an α-In2Se3-type monolayer of Ga2S3, at -4% biaxial strain, in a form with sixfold metals and the middle anion centred (AbCaB), on the polar form's lattice
functional: DFT-LDA
remark: not checked against measurements
energy relative to the polar form: 152.52 meV per 5-atom cell

1L-In$_2$S$_3$ (α-In$_2$Se$_3$ type), at +1% biaxial strain, in a form with sixfold metals and the middle anion moved along a lattice vector, on the polar form's lattice
functional: DFT-LDA
remark: not checked against measurements
energy relative to the polar form: -20.77 meV per 5-atom cell

1L-Ga$_2$Se$_3$ (α-In$_2$Se$_3$ type), at -1% biaxial strain, in a form with sixfold metals and the middle anion centred (AbCaB), on the polar form's lattice
functional: GGA-PBEsol
remark: not checked against measurements; the gap closes away from the polar form, so it's sensitive to the k-mesh
energy relative to the polar form: 311.58 meV per 5-atom cell

monolayer α-In$_2$Se$_3$, at -1% biaxial strain, in a form with sixfold metals and the middle anion moved along a lattice vector, on the polar form's lattice
functional: GGA-PBEsol
remark: not checked against measurements
energy relative to the polar form: -25.00 meV per 5-atom cell